r2SCAN+rVV10 run on noncrystalline SiO2 surface with 4.1 OH per 100 Å², etch step (*O)SiF3 + NH3(g) → *OH + SiF3(NH2)(g) (NH3 breaking the last Si-O back bond; once the site has reacted with 2 HF), at the Si that starts bonded to F at 1.56, F at 1.57, F at 1.57 and O at 1.60 Å, whose 1.60 Å bond breaks, 1.45 nm² cell (remark: not checked against measurements; one patch of a glass that a learned potential made; one site of one small amorphous model; the surface is metastable, as it has a lower form) finished: adsorption energy before reaction (negative if bound) = -0.96 eV, reaction energy (from the separated reactants to the separated products) = 0.56 eV, reaction energy (from the separated reactants to the adsorbed products, before desorption) = 0.03 eV, desorption energy of the gaseous product = 0.53 eV
RPBE//r2SCAN+rVV10 run on H-terminated Si(100)-(2×1) with one H per dimer atom, reaction Si-H* + MoO2Cl2 → Si-MoO2Cl* + HCl (ligand exchange on a hydrogen-ended surface), 1.18 nm² cell (remark: not checked against measurements) finished: adsorption energy before reaction (negative if bound) = 0.42 eV, reaction energy (from the separated reactants to the separated products) = 1.07 eV, reaction energy (from the separated reactants to the adsorbed products, before desorption) = 1.30 eV, desorption energy of the gaseous product = -0.23 eV
r2SCAN+rVV10 run on (110) face of germanium capped with chlorine atoms, reaction H2(g) + Cl* → H* + HCl(g) (exchange with a surface group; the two bonds swap partners) at a surface Ge atom, 1.36 nm² cell (remark: not checked against measurements; includes the strain of a crowded layer) finished: adsorption energy before reaction (negative if bound) = -0.07 eV, reaction energy (from the separated reactants to the separated products) = 0.17 eV, reaction energy (from the separated reactants to the adsorbed products, before desorption) = -0.02 eV, desorption energy of the gaseous product = 0.19 eV
r2SCAN+rVV10 run on otherwise hydrogen-terminated Si(001) 2x1 surface whose outermost substrate layer is Ge, reaction B2H6(g) → BH3* + BH3(g) (dissociative adsorption) at the two atoms of one dimer (bare Ge and bare Ge), 2.36 nm² cell (remark: not checked against measurements) finished: adsorption energy before reaction (negative if bound) = -0.34 eV, reaction energy (from the separated reactants to the separated products) = 0.52 eV
rev-vdW-DF2//r2SCAN+rVV10 run on amorphous Si3N4 surface with 4.3 F/nm² and 4.3 NH/nm², etch step (*N)2SiF2 + CHF3(g) → (*N)SiF3 + *N(CHF2) (CHF3 breaking the Si-N back bond; once the site has reacted with 1 HF), at the Si that starts bonded to F at 1.58, F at 1.58, N at 1.72 and N at 1.74 Å, whose 1.72 Å bond breaks, 1.16 nm² cell (remark: not checked against measurements; one patch of a glass that a learned potential made; one site of one small amorphous model; the surface is metastable, as it has a lower form) finished: adsorption energy before reaction (negative if bound) = -0.37 eV, reaction energy (from the separated reactants to the product, at the best site found) = -0.92 eV
r2SCAN+rVV10 run on 4H-SiC(11-20) that is otherwise covered with H, reaction SiH3Cl(g) → SiH3* + Cl* (dissociative adsorption; SiH3 goes to the C atom and Cl to the Si atom) at two bonded surface atoms (bare Si and bare C), 1.07 nm² cell (remark: not checked against measurements) finished: adsorption energy before reaction (negative if bound) = -0.59 eV, reaction energy (from the separated reactants to the product) = -2.66 eV
HSE06-D3(BJ)//r2SCAN+rVV10 run on bare m-HfO2(-111) surface, etch step CF4(g) → CF3 (on 1 O) + F (on 1 Hf) (CF4 breaking its C-F bond), 1.31 nm² cell (remark: not checked against measurements) finished: adsorption energy before reaction (negative if bound) = -0.28 eV, reaction energy (from the separated reactants to the product) = -2.07 eV